Calculated properties

crystal & symmetry & method & result \\
\hline
AlLaSe$_{2}$ & Pm & r2SCAN & electron m* at 4° relative to the a axis 0.37 m_0; electron effective mass along the b axis 0.43 m_0; electron effective mass at 4° from c* 0.89 m_0 \\
Al$_{2}$Te$_{3}$ (aluminum telluride) & Cc & r2SCAN+rVV10 & electron effective mass at 2° from [101] 0.19 m_0; electron effective mass along the b axis 0.92 m_0; electron effective mass at 2° from [10$\bar{1}$] 1.1 m_0 \\
C$_{20}$H$_{13}$NO$_{2}$ & P2$_{1}$ & r2SCAN+rVV10 & electron effective mass along the b axis 3.9 m_0; effective mass of conduction electrons along a direction inclined 6° to the reciprocal lattice vector a* 4.1 m_0; electron mass 6° off the c-axis 5.5 m_0 \\
VAsO4 & P21/c & r2SCAN & electron mass 6° off the c-axis 17 m_0; electron effective mass along the b axis 19 m_0; effective mass of conduction electrons along a direction inclined 6° to the reciprocal lattice vector a* 30 m_0 \\
Cs3TiOF5 & I4mm & r2SCAN & conduction-band effective mass parallel to the ab plane 10 m_0 \\
TiAg$_{4}$S$_{5}$ & I4 & r2SCAN & conduction-band effective mass parallel to the ab plane 0.40 m_0; electron mass parallel to the c-axis 7.7 m_0 \\
Ag$_{2}$AcO$_{4}$ & C2/c & r2SCAN & electron effective mass along the b axis 1.6 m_0; electron mass 19° off the c-axis 2.5 m_0; effective mass of conduction electrons along a direction inclined 19° to the reciprocal lattice vector a* 9.3 m_0 \\
C$_{16}$H$_{12}$O$_{5}$Zn & P2/c & r2SCAN+rVV10 & electron effective mass along the b axis 2.2 m_0; electron effective mass at 15° from c* 5.0 m_0; electron m* at 15° relative to the a axis 7.7 m_0 \\